First-principles data

We ran WC on L12 ZrIr3 (Pm-3m) and found that its electronic density of states near the Fermi level (within about 0.2 eV) is 0.684 states/eV per atom and its average band velocity magnitude at E_F is 5.231 10⁵ m/s.
When tetragonal Ag2Si4TiZr (P4mm, no. 99) is calculated with vdW-DF3-opt2, the electronic density of states near the Fermi level (within about 0.2 eV) is 0.413 states/eV per atom.
When cubic AgLi2Sn (Fm-3m, no. 225) is calculated with HSE06, the electronic density of states near the Fermi level (within about 0.2 eV) is 0.251 states/eV per atom and the average band velocity magnitude at E_F is 11.93 10⁵ m/s.
When hexagonal Al2Cu4HfSr (P-6m2, no. 187) (lattice fixed to that of CaHfCu4Al2) is calculated with SOGGA11, the electronic density of states near the Fermi level (within about 0.2 eV) is 0.513 states/eV per atom.
We ran MS0 on full-Heusler Co2FeGe ([111] axis strained uniaxially by +1.6%) and found that its electronic density of states near the Fermi level (within about 0.2 eV) is 0.234 states/eV per atom, its average band velocity magnitude at E_F is 6.809 10⁵ m/s, its electron spin polarization in an energy window around E_F is 35.09 %, its highest spin moment of any atom is 3.049 μ_B, its ΔE vs. the undeformed cell is 2.892 meV atom⁻¹ and its uniaxial normal stress (compression negative) is 4.958 GPa.
We ran r2SCAN on monoclinic Cu2HfNa2Te4 (C2/m, no. 12) and found that its electronic density of states near the Fermi level (within about 0.2 eV) is 0.090 states/eV per atom.
We ran AM05 on h-Al2Ti ((100) in-plane biaxial strain of -3%) and found that its electronic density of states near the Fermi level (within about 0.2 eV) is 0.466 states/eV per atom, its ΔE vs. the undeformed cell is 22.18 meV atom⁻¹ and its mean in-plane stress σ_∥ (positive = tensile) is -7.947 GPa.
We ran rSCAN on tetragonal Ag5Zn (P4/mmm, no. 123) and found that its electronic density of states near the Fermi level (within about 0.2 eV) is 0.264 states/eV per atom.
When trigonal C4Mo2SiV (P3m1, no. 156) is calculated with PBEsol, the electronic density of states near the Fermi level (within about 0.2 eV) is 0.402 states/eV per atom, the G_H is 60.41 GPa, the aggregate Young's modulus Y (VRH) is 165.5 GPa, the second-order elastic constant C13 is 165.3 GPa, the second-order elastic constant C33 is 211.3 GPa and the second-order elastic constant C44 is 74.80 GPa.
We ran LDA on trigonal BiIn4NP2 (P3m1, no. 156) (remark: doubtful) and found that its electronic density of states near the Fermi level (within about 0.2 eV) is 0.210 states/eV per atom.
We ran LDA on trigonal MoS5TeV2 (P3m1, no. 156) (lattice fixed to that of W2MoS5Te) and found that its electronic density of states near the Fermi level (within about 0.2 eV) is 0.553 states/eV per atom, its electron spin polarization in an energy window around E_F is -31.72 % and its highest spin moment of any atom is 0.611 μ_B.
When tetragonal MgNiP (P4/nmm, no. 129) is calculated with PBEsol, the electronic density of states near the Fermi level (within about 0.2 eV) is 0.510 states/eV per atom, the G_H is 58.69 GPa, the aggregate Young's modulus Y (VRH) is 150.4 GPa, the second-order elastic constant C11 is 190.9 GPa, the second-order elastic constant C12 is 60.78 GPa and the second-order elastic constant C13 is 82.10 GPa.
We ran rev-vdW-DF2 on orthorhombic Al4CuPd2 (Cmmm, no. 65) and found that its electronic density of states near the Fermi level (within about 0.2 eV) is 0.278 states/eV per atom.
When trigonal AlGa3N2P2 (P3m1, no. 156) (lattice fixed to that of Ga3AlN2As2) is calculated with r²SCAN+rVV10, the electronic density of states near the Fermi level (within about 0.2 eV) is 0.061 states/eV per atom.
We ran LDA on tetragonal CuNPdSr2 (P4/mmm, no. 123) and found that its electronic density of states near the Fermi level (within about 0.2 eV) is 0.253 states/eV per atom.
We ran PBEsol on tetragonal AgAuTi (I4mm, no. 107) and found that its electronic density of states near the Fermi level (within about 0.2 eV) is 0.605 states/eV per atom, its average band velocity magnitude at E_F is 2.135 10⁵ m/s, its electron spin polarization in an energy window around E_F is 29.04 %, its second-order elastic constant C11 is 162.1 GPa, its second-order elastic constant C12 is 176.7 GPa and its second-order elastic constant C13 is 112.8 GPa.
When orthorhombic PbTi5 (Cmmm, no. 65) is calculated with PBEsol, the electronic density of states near the Fermi level (within about 0.2 eV) is 1.262 states/eV per atom.
We ran LAK on monoclinic SbTe2 (C2/m, no. 12) (lattice fixed to that of AsTe2) and found that its electronic density of states near the Fermi level (within about 0.2 eV) is 0.424 states/eV per atom.
We ran PBEsol on tetragonal GaNb2Sb3 (P-4m2, no. 115) and found that its electronic density of states near the Fermi level (within about 0.2 eV) is 0.290 states/eV per atom, its G_H is 85.26 GPa, its aggregate Young's modulus Y (VRH) is 209.0 GPa, its second-order elastic constant C11 is 213.8 GPa, its second-order elastic constant C12 is 89.38 GPa and its second-order elastic constant C13 is 65.94 GPa.
When rhombohedral As3In4N (R3m, no. 160) ((0001) in-plane biaxial strain of -0.8%) is calculated with HSE06, the electronic density of states near the Fermi level (within about 0.2 eV) is 0.061 states/eV per atom, the ΔE vs. the undeformed cell is 1.291 meV atom⁻¹ and the mean in-plane stress σ_∥ (positive = tensile) is -1.019 GPa.
We ran r2SCAN on YZnNiPb2 (I-4m2) and found that its electronic density of states near the Fermi level (within about 0.2 eV) is 0.271 states/eV per atom.
When tetragonal Au2INa3 (P4/mmm, no. 123) is calculated with PBEsol, the electronic density of states near the Fermi level (within about 0.2 eV) is 0.147 states/eV per atom, the G_H is 11.50 GPa, the aggregate Young's modulus Y (VRH) is 29.83 GPa, the second-order elastic constant C11 is 45.10 GPa, the second-order elastic constant C12 is 20.51 GPa and the second-order elastic constant C13 is 12.33 GPa.
We ran WC on tetragonal GeYZn2 (P4/mmm, no. 123) and found that its electronic density of states near the Fermi level (within about 0.2 eV) is 0.301 states/eV per atom and its average band velocity magnitude at E_F is 8.693 10⁵ m/s.
When monoclinic NbSe4Ti (P2/m, no. 10) ((001) in-plane biaxial strain of +1%) is calculated with rVV10, the electronic density of states near the Fermi level (within about 0.2 eV) is 0.564 states/eV per atom, the ΔE vs. the undeformed cell is 1.829 meV atom⁻¹ and the mean in-plane stress σ_∥ (positive = tensile) is 1.236 GPa.